PBE0-D3(BJ)//ωB97X-D3(BJ) run on gaseous NiH⁻, triplet, anion of: nickel monohydride (remark: the singlet is spin-contaminated, so the true gap is probably about twice this; a ground state's spin is unsure) finished: E_el(S = 0) − E_el(S = 1) = 0.16 eV
r²SCAN-D4//ωB97X-D3(BJ) run on gaseous ReOCl, name: chlorooxorhenium (remark: the singlet is spin-contaminated, so the true gap is probably about twice this) finished: E_el(S = 0) − E_el(S = 1) = 0.25 eV
ωB97M-V//ωB97X-D3(BJ) run on gaseous MoOCl(OEt), name: chloro(ethoxo)oxomolybdenum (remark: the singlet is spin-contaminated, so the true gap may differ much) finished: E_el(S = 0) − E_el(S = 1) = 0.18 eV
ωB97M-V//ωB97X-D3(BJ) run on gaseous TaHCl⁺, triplet, cation of: chlorohydridotantalum (remark: the singlet is spin-contaminated, so the true gap is probably about twice this) finished: E_el(S = 0) − E_el(S = 1) = 0.21 eV
PBE0-D3(BJ)//ωB97X-D3(BJ) run on gaseous RhCp(thf), name: (cyclopentadienyl)(tetrahydrofuran)rhodium (remark: the singlet is spin-contaminated, so the true gap is probably about twice this) finished: E_el(S = 0) − E_el(S = 1) = 0.26 eV
ωB97M-V//ωB97X-D3(BJ) run on gaseous Mo(OH)3⁻, triplet, anion of: trihydroxomolybdenum (remark: the singlet is spin-contaminated, so the true gap is probably about twice this) finished: E_el(S = 0) − E_el(S = 1) = 0.46 eV
B2GP-PLYP-D3(BJ)//ωB97X-D3(BJ) run on gaseous Nb(NtBu)⁺, triplet, cation of: (tert-butylimido)niobium (remark: the singlet is spin-contaminated, so the true gap is probably about twice this) finished: E_el(S = 0) − E_el(S = 1) = 0.14 eV
r²SCAN-D4//ωB97X-D3(BJ) run on gaseous MoCl2Br⁺, triplet, cation of: bromodichloromolybdenum (remark: the singlet is spin-contaminated, so the true gap is probably about twice this) finished: E_el(S = 0) − E_el(S = 1) = 0.21 eV
PBE0-D3(BJ)//ωB97X-D3(BJ) run on gaseous OsMe2, name: dimethylosmium (remark: the singlet is spin-contaminated, so the true gap is probably about twice this) finished: E_el(S = 0) − E_el(S = 1) = 0.38 eV
ωB97M-V//ωB97X-D3(BJ) run on gaseous PtF3⁺, triplet, cation of: platinum trifluoride (remark: a ground state's spin is unsure) finished: E_el(S = 0) − E_el(S = 1) = 0.03 eV
ωB97M-V//ωB97X-D3(BJ) run on gaseous Bi(NMe2), name: (dimethylamido)bismuth (remark: the singlet is spin-contaminated, so the true gap may differ much; a ground state's spin is unsure) finished: E_el(S = 0) − E_el(S = 1) = 0.10 eV
B2GP-PLYP-D3(BJ)//ωB97X-D3(BJ) run on gaseous IrBr(CO), name: bromo(carbonyl)iridium (remark: the singlet is spin-contaminated, so the true gap is probably about twice this) finished: E_el(S = 0) − E_el(S = 1) = 0.26 eV
ωB97M-V//ωB97X-D3(BJ) run on gaseous Te(OMe)⁺, triplet, cation of: methoxotellurium (remark: the singlet is spin-contaminated, so the true gap is probably about twice this) finished: E_el(S = 0) − E_el(S = 1) = 0.25 eV
ωB97M-V//ωB97X-D3(BJ) run on gaseous MoCl4(OH)⁻, triplet, anion of: tetrachloro(hydroxo)molybdenum (remark: the singlet is spin-contaminated, so the true gap is probably about twice this) finished: E_el(S = 0) − E_el(S = 1) = 0.36 eV
PBE0-D3(BJ)//ωB97X-D3(BJ) run on gaseous Co(SiCl3)(CO)2, name: dicarbonyl(trichlorosilyl)cobalt (remark: a ground state's spin is unsure) finished: E_el(S = 0) − E_el(S = 1) = 0.01 eV
B2GP-PLYP-D3(BJ)//ωB97X-D3(BJ) run on gaseous WF2Cl3⁻, triplet, anion of: trichlorodifluorotungsten (remark: the singlet is spin-contaminated, so the true gap is probably about twice this) finished: E_el(S = 0) − E_el(S = 1) = 0.30 eV